Formula  Space group  Theory  Remark  Result
Fm-3m NaF(100) on P63/mmc MoS2(0001)  -  r²SCAN+rVV10 with HSE06 band edges  -  band offset VBM(film) − VBM(substrate) -2.74 eV; band offset CBM(film) − CBM(substrate) 4.65 eV
bcc Ta(110)/orthorhombic BaZnOS(010) interface  -  r²SCAN+rVV10  this method failed a lab check: work of separation  W_sep 1.68 J/m^2
orthorhombic ScAlN2(010) [wurtzite (10-10)]/cation-ordered rock-salt Li3NbO4(110) junction, fit 2  -  r²SCAN+rVV10 with HSE06 band edges  -  band offset VBM(film) − VBM(substrate) 2.26 eV; band offset CBM(film) − CBM(substrate) 0.988 eV
rhombohedral Bi(0001)/cubic BaF2(111) stack, fit 2  -  r²SCAN+rVV10 with HSE06 band edges  this method failed a lab check: a barrier's change between two metals on one substrate  barrier height ΦBn 3.49 eV; barrier height ΦBp 5.35 eV
Fm-3m DyH2(110) on P-4m2 InGaSb2(112) [zincblende (110)]  -  r²SCAN+rVV10  -  closest atomic contact across the interface 2.88 Å; interface dipole barrier -2.33 eV
perovskite PrScO3(001)/tetragonal CuInSe2(110) interface  -  r²SCAN+rVV10  -  W_sep 1.20 J/m^2; closest atomic contact across the interface 1.93 Å; interface dipole barrier -0.904 eV
cubic InSb(110)/orthorhombic Sb2Se3(100) interface  -  r²SCAN+rVV10  -  W_sep 0.236 J/m^2; closest atomic contact across the interface 2.65 Å; interface dipole barrier -0.0945 eV
Y5Al2Bi2  Cmce  r²SCAN  -  maximum on-site magnetic moment 0.12 μB; spontaneous magnetization 0.04 T; magnitude of the spin polarisation P at the Fermi energy 41 %; energy of the lowest non-ferromagnetic order relative to the ferromagnetic state 5 meV per magnetic atom
Zr5Ge3  P6_3/mcm, no. 193  r²SCAN+rVV10  -  r2SCAN+rVV10 work of adhesion to MgO(001) 1.15 J/m^2; wetting ratio Wad/2γ with MgO(001) (r²SCAN+rVV10) 0.26
fcc Pd(100)/cubic Tl2PtCl6(100) stack, fit 3  -  r²SCAN+rVV10 with HSE06 band edges  this method failed a lab check: a barrier's change between two metals on one substrate  barrier height ΦBn 0.488 eV; barrier height ΦBp 2.07 eV
tetragonal Ti2N(110)/monoclinic NbSb2(20-1) interface  -  r²SCAN+rVV10  -  W_sep 3.26 J/m^2; closest atomic contact across the interface 2.60 Å; ΔΦ (film relative to the substrate) -1.27 eV
α-MoB(001)/fcc Au(110) interface, fit 3  -  r²SCAN+rVV10  -  W_sep 2.60 J/m^2; closest atomic contact across the interface 2.11 Å; ΔΦ (film relative to the substrate) -0.369 eV
body-centered tetragonal In(001)/C15 NdPt2(111) interface, fit 4  -  r²SCAN+rVV10  -  W_sep 2.58 J/m^2; closest atomic contact across the interface 2.68 Å; ΔΦ (film relative to the substrate) 0.138 eV
tetragonal CoPt(001)/cubic PbS(100) interface  -  r²SCAN+rVV10  this method failed a lab check: work of separation  W_sep 1.94 J/m^2
cubic CsBr(110)/tetragonal ThOTe(001) interface  -  r²SCAN+rVV10  -  W_sep 0.228 J/m^2; closest atomic contact across the interface 3.75 Å; interface dipole barrier -0.398 eV
InTi4N3  P6_3/mmc, no. 194  r²SCAN  -  mean atomic volume 12 Å3/atom
Ta3Mo electrode on a-Al2O3  -  r²SCAN  a learned potential made the glass; this method failed a lab check: effective work function on HfO₂  EWF 3.84 eV
cubic CoGa(111)/orthorhombic Ag2BaSnSe4(010) interface  -  r²SCAN+rVV10  this method failed a lab check: work of separation  W_sep 1.91 J/m^2
bcc Nb(100)/α-ThSiO4(110) stack, fit 3  -  r²SCAN+rVV10 with HSE06 band edges  this method failed a lab check: a barrier's change between two metals on one substrate  barrier height ΦBn 1.54 eV; barrier height ΦBp 5.27 eV
cubic PtSn2(111)/cubic Ir(111) interface  -  r²SCAN+rVV10  -  W_sep 2.72 J/m^2; closest atomic contact across the interface 2.69 Å; ΔΦ (film relative to the substrate) -1.34 eV
BiTeCl/ZrSe3 heterobilayer  -  r²SCAN+rVV10  -  E_bind 11.6 meV/Å²; interlayer distance 3.38 Å; interfacial dipole step ΔV 0.0178 eV
cubic Ti2C(111)/InSe(0001) (P-6m2) interface  -  r²SCAN+rVV10  this method failed a lab check: work of separation  W_sep 2.72 J/m^2
GaN/a-Ta0.6Hf0.4O2.3 interface  -  r²SCAN with hybrid band edges  a learned potential made the glass  valence band offset (barrier for holes) 0.919 eV
HfSe2 on Mo0.75W0.25Te2  -  HSE06 with r²SCAN's spin-orbit shift  -  calculated band gap of the bottom layer 1.33 eV; calculated band gap of the top layer 1.13 eV
L12 VIr3(100)/cubic Cu3VS4(100) interface, fit 2  -  r²SCAN+rVV10  this method failed a lab check: work of separation  W_sep 2.25 J/m^2
fcc Al(111)/hexagonal BaAgSb(0001) interface  -  r²SCAN+rVV10  this method failed a lab check: work of separation  W_sep 0.604 J/m^2
Mg(0001) bonded to SrF2(111)  -  r²SCAN+rVV10 with HSE06 band edges  -  barrier height ΦBn 2.16 eV
Ibam Ba2ZnAs2(110) on I-42d CuGaS2(101)  -  r²SCAN+rVV10  -  W_sep 0.854 J/m^2; closest atomic contact across the interface 2.32 Å; interface dipole barrier -1.83 eV
4H-SiC/a-Y0.5Zr0.5O1.07N0.46 interface  -  r²SCAN with hybrid band edges  a learned potential made the glass  valence band offset (barrier for holes) 0.982 eV
PbO/MgAl2Se4 heterobilayer  -  r²SCAN+rVV10  -  E_bind 9.80 meV/Å²; interlayer distance 3.82 Å; interfacial dipole step ΔV 0.0373 eV
Pm-3m SmRh(110) on I41/amd CaCrO4(101)  -  r²SCAN+rVV10  this method failed a lab check: work of separation  W_sep 3.04 J/m^2
β-(AlxGa1−x)2O3 (x = 0.125)/β-(InxGa1−x)2O3 (x = 0.125) heterostructure, coherently strained to (001)-oriented β-Ga2O3  -  a dielectric-dependent hybrid+SOC  -  band offset CBM(second layer) − CBM(first layer) -0.361 eV; calculated band gap of the first layer 5.23 eV; calculated band gap of the second layer 4.86 eV